DFT results

Formula, Symmetry, Case, Theory, Remark, Result
"germanium (100)-(2×1) with a single hydrogen on each dimer atom, after 4.7 H per nm² are replaced by fluorine", -, "periodic surface cell, 1.28 nm² in area", r2SCAN+rVV10, this method missed its lab check on level shifts, E_HOMO of the slab's top half (vs. vacuum level) -6.65 eV; conduction band minimum of the slab's upper half relative to vacuum -5.29 eV
cubic InAl3As4, P-43m, "K-for-In substitution (K_In), chemically ordered alloy", r2SCAN meta-GGA, -, Bader charge of the K atom in charge state 0 0.73 e; Bader charge of the K atom in charge state -2 0.71 e
nucleophilic cleavage by F⁻ of the Si–N bond in the SiF3-NHSiH3 cluster model of Si3N4 in aqueous media, -, "1 M etchant, 2 more waters treated explicitly, associative channel", B3LYP-D4/C-PCM, this method missed its lab check; ωB97M-V's Si-N barriers are far below those from measured etch rates, rise in G at 25 °C evaluated between the same two points as the ωB97M-V barrier 50.5 kJ mol⁻¹
surface reaction CCCHCHCO_ads → CHCHCC_ads + CO_ads over Rh(100), -, -, optB88-vdW//rev-vdW-DF2, not checked against measurements, ΔE_rxn (species adsorbed separately) -0.50 eV